{"formula": "gaseous MoCl2(CO)", "case": "name: carbonyldichloromolybdenum", "xc": "PBE0-D3(BJ)//ωB97X-D3(BJ)", "remark": "not checked against measurements; a ground state's spin is unsure", "vertical ionization energy [eV]": 8.73, "adiabatic ionization energy [eV]": 8.19, "vertical electron affinity [eV]": 2.13, "adiabatic electron affinity [eV]": 2.45}
{"formula": "gaseous SiBr(NMe2)", "case": "name: bromo(dimethylamido)silicon", "xc": "ωB97M-V//ωB97X-D3(BJ)", "remark": "not checked against measurements", "vertical ionization energy [eV]": 8.98, "adiabatic ionization energy [eV]": 8.52, "adiabatic electron affinity [eV]": 0.33, "anion vertical detachment energy [eV]": 1.19}
{"formula": "gaseous NiH", "case": "name: nickel monohydride", "xc": "ωB97M-V//ωB97X-D3(BJ)", "remark": "not checked against measurements", "vertical ionization energy [eV]": 8.58, "adiabatic ionization energy [eV]": 8.58, "vertical electron affinity [eV]": 0.30}
{"formula": "gaseous Ta(NtBu)", "case": "name: (tert-butylimido)tantalum", "xc": "ωB97M-V//ωB97X-D3(BJ)", "remark": "not checked against measurements; spin-contaminated", "vertical ionization energy [eV]": 6.89}
{"formula": "gaseous SiCl2I2", "case": "name: dichlorodiiodosilane", "xc": "CCSD(T)//ωB97X-D3(BJ)", "vertical ionization energy [eV]": 9.73, "adiabatic ionization energy [eV]": 9.48}
{"formula": "gaseous CClBr2I", "case": "name: dibromochloroiodomethane", "xc": "B2GP-PLYP-D3(BJ)//ωB97X-D3(BJ)", "vertical ionization energy [eV]": 9.61}
{"formula": "gaseous NiOBr", "case": "name: bromooxonickel", "xc": "B2GP-PLYP-D3(BJ)//ωB97X-D3(BJ)", "remark": "not checked against measurements", "vertical ionization energy [eV]": 10.58, "adiabatic ionization energy (the cation is rearranged) [eV]": 9.34, "vertical electron affinity [eV]": 3.72, "adiabatic electron affinity [eV]": 3.70, "anion vertical detachment energy [eV]": 3.76}
{"formula": "gaseous Si(O)H(OH)", "case": "name: hydrido(hydroxo)oxosilicon", "xc": "PBE0-D3(BJ)//ωB97X-D3(BJ)", "remark": "not checked against measurements", "vertical ionization energy [eV]": 10.89, "adiabatic ionization energy [eV]": 10.39, "adiabatic electron affinity [eV]": 0.64, "anion vertical detachment energy [eV]": 1.68}
{"formula": "gaseous dioxane", "case": "name: 1,4-dioxane", "xc": "PBE0-D3(BJ)//ωB97X-D3(BJ)", "vertical ionization energy [eV]": 9.05, "adiabatic ionization energy [eV]": 8.70}
{"formula": "gaseous MnOCl2", "case": "name: dichlorooxomanganese", "xc": "B2GP-PLYP-D3(BJ)//ωB97X-D3(BJ)", "remark": "not checked against measurements; spin-contaminated", "vertical ionization energy [eV]": 10.98, "adiabatic ionization energy (the cation is rearranged) [eV]": 10.00, "vertical electron affinity [eV]": 3.30, "adiabatic electron affinity [eV]": 3.84}
{"formula": "gaseous SiF2(NMe2)", "case": "name: (dimethylamido)difluorosilicon", "xc": "PBE0-D3(BJ)//ωB97X-D3(BJ)", "remark": "not checked against measurements", "vertical ionization energy [eV]": 8.27, "adiabatic ionization energy [eV]": 7.21, "vertical electron affinity [eV]": 0.76, "adiabatic electron affinity [eV]": 1.64, "anion vertical detachment energy [eV]": 2.53}
{"formula": "gaseous In(O)H", "case": "name: hydridooxoindium", "xc": "PBE0-D3(BJ)//ωB97X-D3(BJ)", "remark": "not checked against measurements", "vertical ionization energy [eV]": 9.11, "adiabatic ionization energy [eV]": 8.88, "adiabatic electron affinity [eV]": 0.97, "anion vertical detachment energy [eV]": 1.87}
{"formula": "gaseous CrO2F", "case": "name: fluorodioxochromium", "xc": "B2GP-PLYP-D3(BJ)//ωB97X-D3(BJ)", "remark": "not checked against measurements; the double hybrid and the other functionals disagree; spin-contaminated", "vertical ionization energy [eV]": 7.79, "adiabatic ionization energy [eV]": 7.63, "vertical electron affinity [eV]": 4.11, "adiabatic electron affinity [eV]": 4.66}
{"formula": "gaseous Mg(OH)(OMe)", "case": "name: hydroxo(methoxo)magnesium", "xc": "r2SCAN-D4//ωB97X-D3(BJ)", "remark": "not checked against measurements", "vertical ionization energy [eV]": 9.05, "adiabatic ionization energy [eV]": 8.89, "adiabatic electron affinity [eV]": 0.49, "anion vertical detachment energy [eV]": 1.04}
{"formula": "gaseous CrS3", "case": "name: chromium trisulfide", "xc": "ωB97M-V//ωB97X-D3(BJ)", "remark": "not checked against measurements; spin-contaminated", "vertical ionization energy [eV]": 9.30, "adiabatic electron affinity [eV]": 3.66}
{"formula": "gaseous InH(NMe2)", "case": "name: (dimethylamido)hydridoindium", "xc": "PBE0-D3(BJ)//ωB97X-D3(BJ)", "remark": "not checked against measurements", "vertical ionization energy [eV]": 7.57, "adiabatic ionization energy [eV]": 6.48, "vertical electron affinity [eV]": 1.08, "adiabatic electron affinity [eV]": 1.60, "anion vertical detachment energy [eV]": 1.85}